Calculated properties

With LDA, we obtain for a nanosheet of Pb2CdI6 (space group P-31m, no. 162) (layer count 1) (remark: doubtful: it includes the strain energy of another functional's geometry) an E_f of -0.87 eV atom⁻¹. With r2SCAN+SOC, we obtain for the WPt5 (010) surface (space group Cmmm, no. 65) (17.6 Å slab) a calculated Eg of 0.00 eV. With HSE06, we obtain for Ag2CuAl (space group P2/m, no. 10) an electronic density of states near the Fermi level (within about 0.4 eV) of 0.236 states/eV per atom. Calculations on a nanosheet of PbI2 (space group P3m1, no. 156) (3 monolayers) with r2SCAN+rVV10 yield an avg. NN distance rNN of 3.237 angstrom, a separation of the outermost nuclei along the surface normal of 17.89 angstrom and an average layer spacing d_avg of 7.060 angstrom. With HSE06, we obtain for AcGaF6 (space group R-3m) an E_f of -3.58 eV atom⁻¹. With r2SCAN+SOC, we obtain for the Ti3Rh2Pt2 (001) surface (space group C2/m, no. 12) (6.3 Å slab) a vacuum work function of 4.51 eV. Calculations on B2 NiAl with TPSS yield an electronic density of states near the Fermi level (within about 0.4 eV) of 0.436 states/eV per atom. With r2SCAN+rVV10+SOC, we obtain for La4PtAu2Pb (space group Cm, no. 8) an electronic density of states near the Fermi level (within about 0.4 eV) of 0.774 states/eV per atom. With BLYP, we obtain for a substitutional Lu impurity at the Pt site in half-Heusler TiPtGe (x_Lu = 12.5%) (remark: doubtful: the cells may differ in a second way, such as a distortion that only some of them made, so their differences needn't come from the stated change) a largest on-site spin moment of 1.167 μ_B. With r2SCAN, we obtain for a substitutional Ta impurity at the Ag site in delafossite AgAlO2 (space group R-3m, no. 166) (1 out of 7) a total magnetization of the cell of 2 μ_B. With HSE06, we obtain for Mg2GeO4 (space group Pbam, no. 55) a calculated Eg of 5.41 eV. In experiments on Mg2GeO4 (spinel, Fd-3m), the optical gap is 5.1 eV (film, spectroscopic ellipsometry). With HSE06, we obtain for a thin (100)-oriented layer of Y2Mo2Ge2C (approximately 9 Å thick, indexed in the unit cell of the ordered structure) a vacuum work function of 3.38 eV. Calculations on a neutral Se vacancy in Tl2HgSe2 (space group P21/c) (30-atom cell) with HSE06 yield a calculated largest energy gap near the Fermi level of 1.431 eV and a calculated occupied-unoccupied gap of 1.431 eV. With BEEF-vdW, we obtain for the Ni5Ge (110) surface (space group Cmme, no. 67) (8.1 Å slab) a magnetic moment of 0.21 Bohr magnetons per atom. Calculations on the L-Mg2NF (110) surface (4.4 Å slab) with PBEsol yield a surface energy σ of 2.36 J m⁻². With r2SCAN, we obtain for the (110) surface of LiTl (space group Pm-3m) (21.7 Å film) (remark: doubtful) an electronic density of states near the Fermi level (within about 0.2 eV) of 0.302 states/eV per atom. Calculations on a thin (001)-oriented layer of CaCrO3 (≈8 Å thick, O → Se substitution at the outermost O sites) with r2SCAN yield an electronic density of states near the Fermi level (within about 0.2 eV) of 0.352 states/eV per atom, a spin polarization ratio near the Fermi energy of 100 % and a largest on-site spin moment of 2.634 μ_B. Calculations on Mg3AgCu2 (space group P4/mmm, no. 123) with HSE06 yield an electronic density of states near the Fermi level (within about 0.4 eV) of 0.257 states/eV per atom. Calculations on a neutral missing Sc atom in Sc2Pd2Ag (space group P4/mbm, no. 127) (30-atom simulation cell) with optB88-vdW yield an electronic density of states near the Fermi level (within about 0.4 eV) of 0.601 states/eV per atom. Calculations on BeCdHgTe3 (space group Cm, no. 8) with HSE06 yield a calculated largest energy gap near the Fermi level of 1.469 eV and a calculated occupied-unoccupied gap of 1.469 eV. With LDA, we obtain for SrAuAl6 (space group P4/mmm) an electronic density of states near the Fermi level (within about 0.4 eV) of 0.234 states/eV per atom. Calculations on Mn substituting for Ni (4-fold site) in Ni3S4 (space group I41/amd) (1 in 12) with PBEsol yield a substitution energy of -0.23 eV. With PBEsol, we obtain for the (100) surface of FePtNi2 (space group I4/mmm) (3.6 Å film) an electronic density of states near the Fermi level (within about 0.2 eV) of 1.122 states/eV per atom, a spin polarization ratio near the Fermi energy of -57.23 % and a largest on-site spin moment of 3.119 μ_B. Calculations on PtTe5 (space group P2/m) with PBEsol yield a cell volume per atom of 28.2 Å³/atom. With r2SCAN, we obtain for the Ti2InN (11-20) surface (space group R3m, no. 160) (6.1 Å slab) an avg. NN distance rNN of 2.209 angstrom, a film thickness measured between the outermost atomic centers of 4.633 angstrom and a minimum distance between any two atoms of 1.912 angstrom. Calculations on SrAs2S6 (space group P-31m, no. 162) with TM yield a cell volume per atom of 23.2 Å³/atom. With HSE06, we obtain for the HfVO4 (100) surface (space group C2/m, no. 12) (12.1 Å slab) a largest on-site spin moment of 0.791 μ_B. Calculations on a nanosheet of 16H polytype of CdI2 (space group P6_3mc, no. 186) (3 monolayers) with HSE06+D3 yield an avg. NN distance rNN of 3.002 angstrom, a separation of the outermost nuclei along the surface normal of 17.51 angstrom and an average layer spacing d_avg of 7.048 angstrom. Calculations on a substitutional P impurity at the N site in CrMo2CN2 (space group P-6m2, no. 187) (1 out of 8) with r2SCAN yield an avg. dopant–NN distance (6 neighbors) of 2.284 angstrom. Calculations on the Fe2Co3Pt4 (001) surface (space group C2/m, no. 12) (15.0 Å slab) with LDA yield a magnetic moment of 1.39 Bohr magnetons per atom. Calculations on a neutral missing As atom (next to 4 Al) in InAl3P2As2 (space group Amm2, no. 38) (32-atom supercell, referenced to the pure elements) with LDA (remark: doubtful: it includes the strain energy of another functional's geometry) yield an energy of formation of 4.38 eV. With PBEsol, we obtain for a substitutional Au impurity at the Mg site (14-fold site) in Ba4Mg3Ag (space group P4/mmm, no. 123) (1 out of 12) an electronic density of states near the Fermi level (within about 0.4 eV) of 0.938 states/eV per atom.